a 6-atom Al cluster on monolayer WSe2, lowest heaped or upright form / r²SCAN+rVV10 / minimum Al–Al distance within the cluster: 2.55 Å / minimum distance to surface Se atoms: 2.87 Å / Σq_Bader over the cluster atoms: 0.77 e / cluster net spin magnetic moment from Hirshfeld analysis: 0.0 Bohr magnetons / metal–support adhesion energy of the whole cluster, with the free cluster held in its adsorbed shape (positive if bound): 1.45 eV
transfer of one hydrogen atom from adsorbed MoO(NH₂)(OH) to the Mo/N-terminated β-Mo₂N(001) surface to leave adsorbed MoO(NH)(OH) / r²SCAN+rVV10//rev-vdW-DF2 (remark: the same calculation in rev-vdW-DF2 missed its lab check; the program warned about an electronic state) / barrier height from the adsorbed reactant to the transition state: 1.58 eV
CaRhIn (space group Pnma), r2SCAN structure, axes b < a < c / LAK + Boltzmann transport with a constant mean free path (remark: not checked against measurements) / transverse orbital magnetoresistance Δρ/ρ at Bλ = 100 T nm (averaged over three axes): 3.1 % / transverse orbital magnetoresistance Δρ/ρ at Bλ = 1000 T nm (averaged over three axes): 56 % / ordinary (orbital) longitudinal magnetoresistance averaged over three axes at a field–mean-free-path product of 100 T nm: 1.7 % / ordinary (orbital) longitudinal magnetoresistance averaged over three axes at a field–mean-free-path product of 1000 T nm: 27 %
the aqueous cleavage of the Si-H bond of Si(GeH3)(OH)2-H (a cluster model of SiGe) by HF, 3 further explicit waters, etchant at 1 mol/L, associative path / r²SCAN-D4/SMD//B3LYP-D4 (remark: this method missed its lab check) / Gibbs free energy barrier at 25 °C (largest rise from the reactants or any preceding minimum): 46.0 kJ mol⁻¹ / log₁₀(k_TST/s⁻¹) per bond (25 °C, [etchant] = 1 M): 4.7
a-Al₂O₃ with an OH site density of 7.2 sites/nm², reaction C4H12NSi* + H2 → C4H13NSi + H* at a full inhibitor layer of bis(dimethylamino)dimethylsilane (bound by SiMe2(NMe2)2 + H* → SiC4H12N* + C2H7N; 1.8 per nm²), simulation cell cross-section 1.11 nm² / r²SCAN+rVV10 (remark: one patch of a glass that a learned potential made; the slab has a lower form) / net Bader charge of the reacting O atom at the TS: -1.53 e / net Bader charge of the reacting Si atom at the TS: 3.04 e
monoclinic InGaZnO₄ (space group P2/m), V_In-V_O complex, ordered cation sublattice, sites In(6 O, d̄ = 2.19 Å) and O(3 In + 1 Zn, d̄ = 2.12 Å), M = 1 μB at q = 0 and 0 μB at q = -1 / DD-r²SCAN + one-dimensional multiphonon theory with HSE06 coupling (remark: from an extrapolated curve; near or past the s-wave limit, so it only shows fast capture; such values missed their lab check badly, and real capture can be far faster) / direct non-radiative multiphonon capture cross-section for holes at 300 K, defect initially in charge state -1: 1.1e-14 cm²
reaction [Ir(NH₃)(H₂O)₅]³⁺ ⇌ [Ir(NH₃)(OH)(H₂O)₄]²⁺ + H⁺ in aqueous solution / PBE0-D3(BJ)/SMD//B3LYP-D4 with 12 explicit outer waters (remark: the same calculation in ωB97M-V/SMD missed its lab check; the method's mean absolute error on like measurements is 2.2 log units) / ionisation constant pKa at 25 °C: 3.0
O interstitial in amorphous In-Ga-O (In:Ga = 1:2), site with a peroxide configuration at q = 0, O–Ga = 1.93 Å and O–In = 2.58 Å on one O, O–In = 2.09 and 2.22 Å on the other / HSE (remark: a learned potential made the glass; not checked against measurements, and a related check on crystals missed; the RPA puts such levels lower in energy; one site in one model) / charge-state transition level (0/2-) under the CBM: 1.02 eV
amorphous Ga2O3, Ga atom (bonded to 5 O at 1.92 to 1.99 Å) (the lower in coupling of 2 such), defect-free, quenched sample 2 / r²SCAN (remark: such values missed their lab check; a learned potential made the glass) / ⁷¹Ga quadrupole coupling C_Q (eQV_zz/h): -13.7 MHz / EFG asymmetry parameter η: 0.69
gas-phase dissociative electron attachment e⁻ + SiF2(OEt) → SiF2 + OEt⁻ / B2GP-PLYP-D3(BJ)//ωB97X-D3(BJ) (remark: not checked against measurements) / reaction threshold energy from thermochemistry at 0 K: 1.32 eV
V_O+2H complex in a-InZnO (In:Zn = 5:1), avg. over sites / HISS (remark: a learned potential made the glass; not checked against measurements) / energy of reaction per H for incorporation of H from H₂ gas into the vacancy, q = +2 before and 0 after filling, E_F at CBM (negative = exothermic): 0.27 eV / energy of reaction per H for incorporation of H from H₂ gas into the vacancy, q = 0 before and 0 after filling, E_F at CBM (negative = exothermic): -0.07 eV
dissociative attachment of a free electron to MoO(NH₂) (gas phase, products Mo(NH₂)⁻ and O) / B2GP-PLYP-D3(BJ)//ωB97X-D3(BJ) (remark: not checked against measurements) / reaction threshold energy from thermochemistry at 0 K: 6.24 eV